Ti₂WMoTe₈ (P6̄m2, No. 187), neutral vacant Mo site, calculated in a cell of 48 atoms by DFT-HSE06 -> density of states within about 0.4 eV of the Fermi energy 0.268 states/eV per atom
Ti₄Zn₂AlGa₅ (Cm, No. 8) by r2SCAN+D3(BJ)-ATM -> density of states within about 0.4 eV of the Fermi energy 0.412 states/eV per atom
RuNbO₄ (I4₁md, No. 109) by DFT-PBEsol -> density of states within about 0.4 eV of the Fermi energy 0.383 states/eV per atom, spin polarization near the Fermi level -2.64 %, maximum site-projected spin moment 0.340 Bohr magnetons
Zr₄Sn₂CN (P3̄m1, No. 164), neutral vacant Zr site (next to 3 N), calculated in a cell of 32 atoms by DFT-HSE06 -> density of states within about 0.4 eV of the Fermi energy 0.344 states/eV per atom
Hf5AlSn2 (C2/c) by optB86b-vdW -> density of states within about 0.4 eV of the Fermi energy 0.846 states/eV per atom
ScZr₂Fe (Pnma, No. 62), W at the Sc position, 25% W-doped by SCAN+rVV10 -> density of states within about 0.4 eV of the Fermi energy 1.055 states/eV per atom
BaAg₃In₄ (P4/mmm, No. 123), Rb at the Ba position, 1 in every 4 substituted by optPBE-vdW -> density of states within about 0.4 eV of the Fermi energy 0.451 states/eV per atom
ZrVN₂ (P4/mmm, No. 123) by v2-sregTM -> density of states within about 0.4 eV of the Fermi energy 0.526 states/eV per atom, spin polarization near the Fermi level 47.48 %, maximum site-projected spin moment 1.644 Bohr magnetons
ordered Hf₀.₇₅Zr₀.₂₅Co (R3̄m, No. 166), neutral Co on the Zr site, calculated in a cell of 32 atoms by DFT-r2SCAN -> density of states within about 0.4 eV of the Fermi energy 0.420 states/eV per atom, spin polarization near the Fermi level 63.54 %, net magnetic moment of the simulation cell (spin only) 17.25 Bohr magnetons, maximum site-projected spin moment 2.148 Bohr magnetons
WCoGe2Si2 (P4/mmm) by HSE12s -> density of states within about 0.4 eV of the Fermi energy 0.175 states/eV per atom
PdAu₂Sn₃ (R3̄c, No. 167), Ni at the Pd position, 1 in every 4 substituted by WC -> density of states within about 0.4 eV of the Fermi energy 0.390 states/eV per atom
HfTa2NbC4 (Pmm2) by DFT-r2SCAN -> density of states within about 0.4 eV of the Fermi energy 0.304 states/eV per atom
Ta₂RuSi₂ (C2/m, No. 12) by DFT-HSE06 -> density of states within about 0.4 eV of the Fermi energy 0.331 states/eV per atom
Ag₂Zn₂Sn (P4/mbm, No. 127), Au at the Zn position, 1 in every 12 substituted by BEEF-vdW -> density of states within about 0.4 eV of the Fermi energy 0.288 states/eV per atom
TaNi₂Al₃ (P4/mmm, No. 123) by r2SCAN+rVV10 -> density of states within about 0.4 eV of the Fermi energy 0.378 states/eV per atom
Zr₃W₃Al₂C₄ (P3̄m1, No. 164), Hf at the Zr position (6-fold site), 1 in every 12 substituted by DFT-r2SCAN -> density of states within about 0.4 eV of the Fermi energy 0.353 states/eV per atom
In₄Al₂N₃P₃ (Cm, No. 8), neutral vacant In site (next to 1 N and 3 P), calculated in a cell of 36 atoms by DFT-r2SCAN -> density of states within about 0.4 eV of the Fermi energy 0.098 states/eV per atom
Sr₄BiTe₃ (Pm3̄m, No. 221), I at the Te position, 1 in every 12 substituted by TM -> density of states within about 0.4 eV of the Fermi energy 0.495 states/eV per atom
LaRh₂CoGa₄ (R3̄m, No. 166), neutral interstitial Rh, calculated in a cell of 32 atoms by DFT-HSE06 -> density of states within about 0.4 eV of the Fermi energy 0.346 states/eV per atom
Ru₂RhCo₂Al₅ (P1, No. 1) by vdW-DF3-opt1 -> density of states within about 0.4 eV of the Fermi energy 0.493 states/eV per atom
MgMnAu₁₄ (P4/mmm, No. 123) by BEEF-vdW -> density of states within about 0.4 eV of the Fermi energy 0.342 states/eV per atom, spin polarization near the Fermi level -15.77 %, maximum site-projected spin moment 4.146 Bohr magnetons
Sc₃Sb₂S (P3̄m1, No. 164), neutral vacant Sb site, calculated in a cell of 24 atoms by r2SCAN+rVV10 -> density of states within about 0.4 eV of the Fermi energy 0.429 states/eV per atom
Y₆ZnTe₃S₂ (C2/m, No. 12), I at the Te position (site 1 of 2), 1 in every 9 substituted by HISS -> density of states within about 0.4 eV of the Fermi energy 0.321 states/eV per atom
Ti2MnIr2CoAl2 (P-4m2), Re substituting for Mn, 1 in 4 by BEEF-vdW (remark: doubtful) -> density of states within about 0.4 eV of the Fermi energy 0.461 states/eV per atom, spin polarization near the Fermi level 50.27 %, net magnetic moment of the simulation cell (spin only) 0.280 Bohr magnetons, maximum site-projected spin moment 0.820 Bohr magnetons